When the gas-phase dissociative ionization e⁻ + PH2(NiPr2) → PH2 + NiPr2⁺ (rearranged) + 2 e⁻ is calculated with r²SCAN-D4//ωB97X-D3(BJ) (remark: not checked against measurements), the thermodynamic threshold energy at 0 K is 7.13 eV.
We ran hybrid DFT (HSE06) on a sodium dopant on a strontium site next to a sodium dopant on a strontium site in antiferrodistortive SrTiO$_3$ (charge -1, spin 1/2, about C1 symmetry, nucleus: O with 2 Ti at 1.90 to 1.98 Å and 2 Sr at 2.69 to 2.73 Å, 2.72 Å from the atom with the most spin, mean of 2 alike) (remark: this charge is never the stable one; some of the distortion may be the host's own) and found that its a$_{iso}$(¹⁷O) is -8.56 MHz, its axial component of the ¹⁷O hyperfine tensor, (A∥ − A$_{iso}$)/2 is -8.93 MHz, its Voronoi atomic spin population ρ is 0.051 electrons, its s contribution to the site's PAW-sphere spin magnetisation is 0.001 electrons and its atomic p spin population ρ$_p$ (PAW sphere) is 0.047 electrons.
We ran HSE06 ΔSCF on r²SCAN geometries on Ta on Hf's site next to Zr on Hf's site in monoclinic HfO2 (space group P21/c) (charge +1, atom: Ta with 7 O at 1.94 to 2.21 Å, part of the defect) (remark: such values missed their lab check, which had only other elements; the frozen core may make Ta's shifts 10 to 20% too large) and found that its Ta 4f core-level shift with respect to Ta_Hf in the +1 charge state is -0.02 eV.
We ran r²SCAN with a full core hole on an O atom (neighbours Ga at 1.99 Å (which has 5 O), In at 2.09 Å (4 O), In at 2.15 Å (5 O), In at 2.65 Å (6 O)) in amorphous indium gallium oxide with an atomic In:Ga ratio of 2:1 (no defects, quench no. 4, restructured to lower energy, spectral broadening 1 eV, energy calibration based on the experimental peak position of ZnO) (remark: such values missed their lab check; a learned potential made the glass) and found that its onset energy of the oxygen K-edge NEXAFS spectrum at the 0.25 Mb level is 530.79 eV, its absorption-weighted mean photon energy ⟨E⟩ at the O K edge from 528 to 548 eV is 538.31 eV, its O K-edge XAS peak position (1st of 2 peaks) is 532.7 eV and its O K-edge absorption peak energy (2nd of 2 peaks) is 539.8 eV.
We ran harmonic transition-state theory on RPBE//rev-vdW-DF2 on O$_3$* → O$_2$* + O* on Rh(211) precovered with 1.7 hfac nm⁻² (1.78 nm² cell, hfac: hexafluoroacetylacetonate) (remark: it may split as it lands; the layer has a lower arrangement that the search missed; the search may have missed a lower arrangement of the layer) and found that its log10 of the forward rate constant in s⁻¹ at 200 °C is 12.7, its log10 of the forward rate constant in s⁻¹ at 300 °C is 12.7 and its log10 of the forward rate constant in s⁻¹ at 400 °C is 12.7.
We ran r²SCAN on r²SCAN+rVV10 geometries on one N2 molecule in TiSi$_2$O$_6$ with an amorphous structure (remark: not checked against measurements; a learned potential made the glass) and found that its solution energy at the most stable site (relative to the free gas, negative if bound, median of 5 cells) is -0.07 eV.
We ran ωB97M-V/SMD//B3LYP-D4 with 12 explicit outer waters and a learned potential's vibrations on the aqueous conversion of [Pb(HO2)3]⁻ (trigonal pyramidal, singlet, ligand bound by 3 O, protonated at O ×3) to [Pb(HO2)3(H2O)]⁻ (seesaw, singlet, ligand bound by 3 O, protonated at O ×3) (balanced by liquid water; ligand, in any protonation state: peroxide) (remark: not checked against measurements; unsure by about 10 kJ/mol) and found that its standard Gibbs energy change (ΔG°, 25 °C) is 5.0 kJ/mol.
We ran DD-PBE0 on HSE06 geometries on a gallium dopant on a silicon site next to interstitial sodium in alpha-quartz SiO$_2$ (space group P3$_2$21) (charge +1, spin 1/2, about C1 symmetry, nucleus: Ga with 4 O at 1.75 to 1.97 Å, part of the defect, 1.97 Å from the atom with the most spin) (remark: HSE06, which gave the structure, may spread the hole too far) and found that its ⁶⁹Ga quadrupolar coupling constant C$_Q$ is 60.5 MHz and its Voronoi atomic spin population ρ is -0.008 electrons.
When an O atom (bonded to 1 In, 2 Ga and 1 Zn at 1.85 to 2.25 Å) in In-Ga-Zn oxide (amorphous, 3:2:1 metal atomic ratio) (melt-quench model no. 4, without defects) is calculated with DFT (r2SCAN) (remark: such values missed their lab check; a learned potential made the glass), the C_Q(¹⁷O) is -2.53 MHz and the quadrupolar asymmetry parameter η$_Q$ is 0.36.
We ran HISS on interstitial hydrogen in amorphous indium gallium zinc oxide (In:Ga:Zn = 10:1:1) (E$_F$ − E$_{CBM}$ = 0, Δμ = 0 with respect to ½H$_2$) (remark: a learned potential made the glass; the activation energy is too high, to judge by measurements) and found that its standard deviation over samples of the minimum E$_{form}$ plus long-range migration barrier, charge state +1 is 0.09 eV.
When a Ge dangling bond (backed by two Ge and one Si) near the interface of SiO2 on relaxed Si0.25Ge0.75(001) (0.5 Å into the Si0.25Ge0.75 from interface 2, total charge 0, reaction: Ge• + NH3 → Ge-NH2 + H) is calculated with LC-ωPBE + transition-state theory with a kT/h prefactor (remark: one path at one site in one model; the bonds that change differ from those named; the released atom ends up bonded, not free; an end point may not be fully relaxed; not checked against measurements), the log10(k$_{reverse}$ [s⁻¹]) at 125 °C, incl. ZPE is 4.6 and the log10(k$_{reverse}$ [s⁻¹]) at 400 °C, incl. ZPE is 8.2.
When [Ti(H$_2$O)$_6$]³⁺(aq) + C$_2$H$_3$O$_2$⁻(aq) ⇌ [Ti(C$_2$H$_3$O$_2$)(H$_2$O)$_5$]²⁺(aq) + H$_2$O (ligand, in any protonation state: acetate) is calculated with ωB97M-V/SMD//B3LYP-D4 with no outer waters (remark: this method missed its lab check; the method's mean absolute error on like measurements is 9.3 log units), the log stability constant (log₁₀ K) at 25 °C is 14.6 and the standard-state reaction Gibbs free energy (25 °C) is -83.4 kJ/mol.
When an ordered monolayer of the alkyne C20H38 (R-C≡CH → RCC* + ½ H2, R = octadecyl) on bare Co(0001) substrate is calculated with optB88-vdW on rev-vdW-DF2 geometries (remark: not checked against measurements; a small difference, which magnifies errors), the incremental reaction energy per added molecule (3.81 → 4.76 nm⁻², negative if exothermic) is -4.0 eV and the incremental reaction energy per added molecule (4.76 → 5.44 nm⁻², negative if exothermic) is -2.9 eV.
When the Cl-H pair (Cl on Mo's site and interstitial H) in Mo (space group Im-3m) (108-site supercell, 2.17 Å apart, sharing no host neighbours, H beside 3 Mo) is calculated with DFT (r2SCAN), the closest H-Mo contact is 1.84 Å.
We ran LC-ωPBE-D3(BJ)/SMD//B3LYP-D4 on H$_2$PO$_4$⁻ attack on cluster-modeled low-k organosilicate (Si(CH$_3$)$_2$(OH)-OSiH$_3$) in water with Si-O bond rupture (with 3 extra explicit water molecules and 1 M etchant, via a direct route with no adduct, other than the lowest route identified) (remark: this method missed its lab check) and found that its ΔG‡ at 25 °C (maximum rise in G from the reactants or any prior minimum) is 100.8 kJ/mol.
When the exit-channel complex of the gas-phase protolysis Sn(N(CH$_3$)$_2$)4 + HCOOH ⟶ Sn(N(CH$_3$)$_2$)3(HCOO) + HN(CH$_3$)$_2$ (S = 0) is calculated with ωB97M-V//ωB97X-D3(BJ) (remark: not checked against measurements), the H(298 K) − ΣH(free reactants, 298 K) is -116.6 kJ/mol.
We ran hybrid DFT (HSE06) on a substitutional antimony impurity next to a substitutional selenium impurity in diamond cubic Si (space group Fd$\bar{3}$m) (charge 0, spin 1/2, about C3v symmetry, nucleus: Si with 4 Si at 2.36 Å, 3.67 Å from the atom with the most spin, mean of 6 alike) (remark: probably depends on the cell's size; the isotropic part lacks core polarization) and found that its ²⁹Si isotropic hyperfine coupling constant is -13.9 MHz and its ²⁹Si anisotropic hyperfine parameter b (with A∥ = a + 2b) is -0.65 MHz.
When hydrogen interstitial near the interface between orthorhombic HfO$_2$(100) and amorphous Al$_2$O$_3$ (on the a-Al$_2$O$_3$ side, 0.2 Å from interface 1, bonds: 1 O at charge +1, 2 Al at charge -1) is calculated with HISS (remark: one site in one model; its depth differs with its charge; the same calculation in HSE06 missed its lab check), the Fermi energy, from the orthorhombic HfO$_2$ VBM, at which charge states +1 and -1 are equally stable is 4.70 eV.
When C on B's site next to N on B's site in h-BN (space group P63/mmc) (at the measured lattice, charge 0, spin 1/2, about C1 symmetry, nucleus: B with 3 N at 1.43 to 1.44 Å, 2.42 Å from the atom with the most spin, the lower in isotropic coupling's size of 2 such) is calculated with PBEsol on HSE06 geometries, the a$_{iso}$(¹¹B) is 13.4 MHz, the b(¹¹B) (A∥ = a + 2b) is 2.07 MHz, the ¹¹B quadrupolar coupling constant C$_Q$ is 3.32 MHz and the Voronoi atomic spin population ρ is 0.012 electrons.
We ran rev-vdW-DF2 on the CHC–H bond-breaking step C$_2$H$_2$* → CHC* + H* on Al-terminated D023-ZrAl$_3$(110) (remark: this method missed its lab check) and found that its E$_{TS}$ − E$_{IS}$, with the adsorbed reactant as initial state is 1.63 eV and its TS energy vs. gas-phase reactant is -0.90 eV.
We ran PW6B95-D3(BJ)//ωB97X-D3(BJ) on the product complex of the gas-phase silylation NbH3Cp2 + SiH4 → NbH3(SiH3)Cp + CpH (S = 0) (remark: not checked against measurements) and found that its H(298 K) − ΣH(free reactants, 298 K) is 53.4 kJ/mol.
We ran ωB97X-D3(BJ) on gaseous SbCl3(thf) (name: trichloro(tetrahydrofuran)antimony) and found that its Hirshfeld charge of the antimony atom is 0.47 e, its least positive chlorine partial atomic charge (Hirshfeld) is -0.22 e, its highest q$_{Hirshfeld}$ among the Cl atoms is -0.17 e and its Hirshfeld partial charge on the C4H8O ligand is 0.09 e.
We ran collision-limit rate theory on ωB97M-V//ωB97X-D3(BJ) on the abstraction SiH(CH$_3$)$_3$(g) + Br(g) → SiH(CH$_2$)(CH$_3$)$_2$(g) + HBr(g) (remark: no saddle was found, and the real rate may be far lower; a second search found a slower path, over a saddle) and found that its upper bound on log₁₀(k$_∞$/k$_{coll}$) at 100 °C is -7.1, its upper bound on log₁₀(k$_∞$/k$_{coll}$) at 200 °C is -5.1, its upper bound on log₁₀(k$_∞$/k$_{coll}$) at 300 °C is -3.8 and its upper bound on log₁₀(k$_∞$/k$_{coll}$) at 400 °C is -2.9.
When an H atom (of a hydroxyl; nearest O at 0.971 and 2.40 Å; its O has In at 2.08 Å (which has 5 O), In at 2.29 Å (6 O), In at 2.44 Å (6 O)) at interstitial H (charge -1; as a hydroxyl; nearest metals In at 2.6 Å, In at 2.7 Å, In at 3.2 Å, In at 3.2 Å and In at 3.4 Å) in amorphous indium zinc oxide with an atomic In:Zn ratio of 1:1 is calculated with HSE06 on r²SCAN geometries (remark: such values missed their lab check, which had only other elements; a learned potential made the glass; it may ionize in a larger cell; metals trap two of the electrons, and in HSE06 such forms are almost never as stable as charge +1), the ²H quadrupole coupling C_Q (eQV_zz/h) is 0.287 MHz and the quadrupolar asymmetry parameter η$_Q$ is 0.02.
When Ti–N bond cleavage in Ti(OH)$_3$-NHTi(OH)$_3$ (a cluster model of an oxidized titanium nitride surface) by HF in aqueous solution (plus 3 explicit H2O, etchant conc. 1 M, route beginning with attachment of the incoming group to the metal) is calculated with LC-ωPBE-D3(BJ)/SMD//B3LYP-D4 (remark: this method missed its lab check; the change with temperature is unreliable; rough, as its top isn't a saddle; the metal has fewer neighbors than in many solids, so may react far more easily than its film; the metal may hold too few waters; ωB97M-V's barriers on metals are below measured ones; forms with a further bridge, which can be much lower, were left out), the log10(k$_{Eyring}$/s⁻¹) per bond at 80 °C with 1 mol/L etchant is 9.0.
We ran RPBE on r²SCAN geometries on the N PKA in GaN (space group P6$_3$mc) (wurtzite-type, 192-atom supercell at 0 K, one trajectory, recoil atom 4-fold coordinated by Ga, launched with 42.8 eV along [-0.79 -0.21 1 -0.34], 40° from head-on with a bonding partner, Ga atom 1.5 Å along the launch line and 1.2 Å off it) (remark: not checked against measurements) and found that its trajectory maximum of E$_{pot}$ − E$_{pot}$(perfect crystal) is 30.67 eV.
When an O atom (bonded to 2 In and 2 Zn; 3.67 Å from the defect) at interstitial H (charge -1; as H on metal; nearest metals Zn at 1.7 Å, Zn at 1.9 Å, In at 2.3 Å, Zn at 2.5 Å and Zn at 3.1 Å) in In-Ga-Zn oxide (amorphous, 5:1:6 metal atomic ratio) is calculated with HSE06 on r²SCAN geometries (remark: such values missed their lab check; a learned potential made the glass; usually not the lowest form at this charge; includes a lasting rearrangement of the glass), the C_Q(¹⁷O) is 3.54 MHz.
We ran RPBE on r²SCAN geometries on vacancy-assisted chromium migration in TaN (space group P$\bar{6}$2m) (Ta sublattice, paired with V_Ta, rich limits at the elemental references or the onset of spontaneous vacancy formation, other compounds not considered) (remark: the same calculation in r2SCAN missed its lab check; may not be converged with the cell's size; diffusion in real samples may be far faster) and found that its E$_a$ for diffusion, equilibrium c$_v$, Ta-rich is 6.14 eV and its E$_a$ for diffusion, equilibrium c$_v$, N-rich is 4.17 eV.
We ran hybrid DFT (HSE06) on Zn on Al's site next to Zn on Al's site in α-Al2O3 (space group R-3c) (in its lowest form at each charge) (remark: the spin is unsure; the supercell may bias an open shell's anisotropy; not checked against measurements) and found that its change in defect formation energy at -1.5% volumetric strain under hydrostatic deformation, charge state +1, Fermi level at the VBM is 216 meV, its change in defect formation energy at +1.5% volumetric strain under hydrostatic deformation, charge state +1, Fermi level at the VBM is -220 meV, its change in defect formation energy at -2% biaxial strain in the (001) plane for charge state +1, with the Fermi level at the VBM is 489 meV, its change in defect formation energy at +2% biaxial strain in the (001) plane for charge state +1, with the Fermi level at the VBM is -391 meV, its change in defect formation energy at -1% strain under uniaxial stress along [100] for charge state +1, most favorable orientation, Fermi level at the VBM is 81 meV and its change in defect formation energy at +1% strain under uniaxial stress along [100] for charge state +1, most favorable orientation, Fermi level at the VBM is -81 meV.
When the aqueous-phase hydrolysis of the Sc-O linkage by water in the Sc(OH)$_2$(H$_2$O)-OSc(OH)$_2$(H$_2$O) cluster representing Sc$_2$O$_3$ (hydrolysis in pure water, 3 additional explicit water molecules) is calculated with ωB97M-V/SMD//B3LYP-D4 (remark: this method missed its lab check; includes the metal's uptake of water; the metal may hold too few waters; forms with a further bridge, which can be much lower, were left out), the electronic energy of the reactant complex relative to the isolated reactants is -136.1 kJ/mol, the E$_{el}$(TS) − ΣE_el(isolated reactants) for Sc–O cleavage is -100.9 kJ/mol and the electronic energy of the product complex relative to the isolated reactants is -101.4 kJ/mol.
When an O atom (bonded to 3 Ga; 3.72 Å from the defect) at interstitial H (charge +1; as a hydroxyl; nearest metals Zn at 2.4 Å, Ga at 2.4 Å, Zn at 2.4 Å, Ga at 2.6 Å and Zn at 3.0 Å) in amorphous gallium zinc oxide with an atomic Ga:Zn ratio of 1:1 is calculated with DFT (r2SCAN) (remark: not checked against measurements; a learned potential made the glass; without the cell's charged background, about 0.2 eV higher per unit of positive charge; with the core hole its sign may differ), the O 1s binding energy shift without final-state effects, relative to the O average in the defect-free film is 0.77 eV and the initial-state O 1s core-level binding energy shift relative to the same atom in the defect-free structure is 0.39 eV.
We ran harmonic transition-state theory on rev-vdW-DF2 on the reaction AlH(N(CH3)3)* → Al(N(CH3)3)* + H* on Al/Cu-terminated η2-CuAl(001) (axes b < c < a) (remark: this method missed its lab check on barriers) and found that its log10 of the forward rate constant in s⁻¹ at 200 °C is 6.8, its log10 of the forward rate constant in s⁻¹ at 300 °C is 7.9, its log10 of the forward rate constant in s⁻¹ at 400 °C is 8.7 and its log10(k$_{rev}$/s⁻¹) at 300 °C, per site at unit coverages is 9.0.